First-principles data

CrRu2MgZn in Pmmn, +1.5% biaxial strain in the (100) plane / r2SCAN+SOC / near-Fermi-level density of states (DOS, window half-width ≈ 0.4 eV): 0.694 states/eV per atom
Y3Si in Pm-3m / DFT (PBEsol) / near-Fermi-level density of states (DOS, window half-width ≈ 0.4 eV): 1.087 states/eV per atom
YNiAl3 in Pnma, +1.5% uniaxial strain along [010] / DFT (LDA) / near-Fermi-level density of states (DOS, window half-width ≈ 0.4 eV): 0.453 states/eV per atom
MgTi2O4 spinel in Fd-3m, +2.4% uniaxial strain along [111], other dimensions held / GFN1-xTB (tight binding) / near-Fermi-level density of states (DOS, window half-width ≈ 0.4 eV): 1.149 states/eV per atom / E_strain: 3.451 meV per atom / uniaxial stress σ (positive in tension): 4.643 GPa
Ni13CoIr2 in P4/mmm / optB86b-vdW+SOC / near-Fermi-level density of states (DOS, window half-width ≈ 0.4 eV): 1.685 states/eV per atom / highest spin moment of any atom: 1.700 Bohr magnetons / largest single-atom μ_orb (magnitude): 0.080 Bohr magnetons
NbMoCo in Cm / r2SCAN+rVV10 / near-Fermi-level density of states (DOS, window half-width ≈ 0.4 eV): 0.969 states/eV per atom
CrN in P63mc / DFT (LDA) / near-Fermi-level density of states (DOS, window half-width ≈ 0.4 eV): 0.646 states/eV per atom
InAu2Al2P5 in C2221, on the lattice of InGa2Al2P5 / vdW-DF-C09 / near-Fermi-level density of states (DOS, window half-width ≈ 0.4 eV): 0.402 states/eV per atom